Calculated properties

Bi2Ti6N(0001) in P-3m1, no. 164, 14.4 Å thick / r2SCAN / E_vac − EF 3.94 eV
Hg2La, slab model of the (11-20) surface, thickness ≈ 8 Å / WC / E_vac − EF 3.85 eV
Ir3Y2LaMg3(010) in Amm2, no. 38, 12.5 Å thick / HSE12 / E_vac − EF 2.97 eV
AgCa2, slab model of the (10-10) surface, approx. thickness 7 Å, La instead of the outermost Ca / optB86b-vdW / E_vac − EF 3.01 eV
Ge2Te2S(100) in Cmc21, no. 36, 3.8 Å thick / r2SCAN (remark: doubtful) / E_vac − EF 5.12 eV
WVNb2C3(11-20) in R3m, no. 160, 4.6 Å thick / HSE06 / E_vac − EF 3.73 eV
TiNbRu3Al in Amm2, (010) surface, 4.3 Å film / vdW-DF-cx / E_vac − EF 4.35 eV
ThCr2Si2-type BaRh2As2 in I4/mmm, (101) surface, 11.5 Å film / PBEsol / E_vac − EF 4.12 eV
Al7Ga2W2, slab model of the (010) surface, thickness t ≈ 12 Å (ordered-cell indices), Pb substitution at the outermost Ga sites / BEEF-vdW / E_vac − EF 4.09 eV
Zn2Au2CaSr(11-20) in P-3m1, no. 164, 4.5 Å thick / r2SCAN / E_vac − EF 3.15 eV
In4PAs2Sb in I-42m, (100) surface, 9.2 Å film / PBEsol / E_vac − EF 4.62 eV
In5Ge, slab model of the (010) surface, approx. thickness 8 Å, Sn instead of the outermost In / SG4 (remark: doubtful) / E_vac − EF 3.66 eV
ScB4(100) in P4/mbm, no. 127, 10.4 Å thick / PBEsol / E_vac − EF 4.34 eV
Au4InSn2 in Pbam, (010) surface, 15.6 Å film / HSE06 / E_vac − EF 4.38 eV
3R-AlAgO2(10-10), 5.8 Å thick / PBEsol / E_vac − EF 5.69 eV
4H-Ag(11-20), 4.3 Å thick / SCAN+rVV10 / E_vac − EF 4.40 eV [measured: Ag (Fm-3m): work function = 4.26 eV (flagged relatively uncertain, photoemission)]